Calculated properties

Crystal	Space group	Case	Theory	Remark	Result
BeCN2	Pmma	-	r2SCAN	-	mass per unit volume 2.15 g/cm3; formation energy with respect to competing phases 95 meV/atom; E_coh per atom 5.74 eV/atom
AgTeO3	P21/m	-	r2SCAN	-	r2SCAN-calculated ε_inf 5.05
KYHfTiO6	P21/c	-	r2SCAN+rVV10	-	average volume per atom 13 Å3/atom
Nd2NI3	C2/m	-	vdW-DF-cx	-	mass per unit volume 5.93 g/cm3; formation energy with respect to competing phases 27 meV/atom
CsLiCu2Si4O12	C2/m	(001) surface	r2SCAN+U	-	E_vac − E_VBM 3.6 eV
Fe5CoGa2	P4/mmm	-	r2SCAN	-	incompressibility 168 GPa
Lu2S3	R-3c	(0001) surface	the study of adsorption in HSE06+D4 (starting from r2SCAN's structures)	-	ΔE_ads(CO) at the HSE06-D4 level -0.22 eV
La4N2S3	Pnnm	neutral La vacancy	r2SCAN	-	ΔM_tot per vacancy 1 μB
sodium molybdate (Na2MoO4)	R-3	(3-1-21) surface	r2SCAN	perhaps lowered by a distortion	surface energy γ 0.3 J m-2
Ni2Pd3Pt5	P4/mmm	-	r2SCAN	-	average volume per atom 14 Å3/atom
Ti2PbO	Cmcm	-	r2SCAN	-	mass per unit volume 7.77 g/cm3; formation energy with respect to competing phases 197 meV/atom; E_coh per atom 5.05 eV/atom; total density of states (TDOS) at EF 0.51 per eV per atom
Ti5Nb4Pt6B18	R-3m	-	r2SCAN	-	E_form -0.8 eV/atom